Calculated properties

formula & symmetry & theory & volume [A^3/atom] \\
\hline
cubic Ag$_{3}$TiSe$_{4}$ & P$\bar{4}$3m, no. 215 & r²SCAN & 29.9 \\
trigonal ZnYMgGe$_{2}$ & P3m1, no. 156 & MS-B86bl & 21.7 \\
monoclinic SnY$_{2}$S$_{4}$ & C2/m, no. 12 & LDA & 24.9 \\
B20 RuGe & - & TM & 14.1 \\